gaseous Mo(CO)3(PH3)⁻, doublet, anion of: tricarbonyl(phosphine)molybdenum by ωB97X-D3(BJ) => Mo Hirshfeld charge -0.02 e, minimum Hirshfeld charge on a single CO ligand -0.32 e, maximum Hirshfeld partial charge among the CO ligands -0.30 e, net charge on coordinated phosphine from Hirshfeld population analysis -0.05 e, Hirshfeld spin density on Mo 0.61, Hirshfeld spin population per carbonyl ligand (minimum value) 0.00
gaseous MoO2HCl⁻, doublet, anion of: chlorohydridodioxomolybdenum by ωB97X-D3(BJ) => Mo Hirshfeld charge 0.54 e, Hirshfeld net atomic charge on each oxygen -0.49 e, H Hirshfeld charge -0.17 e, Cl Hirshfeld charge -0.40 e, Hirshfeld spin density on Mo 0.82, Hirshfeld spin density on each oxygen atom 0.03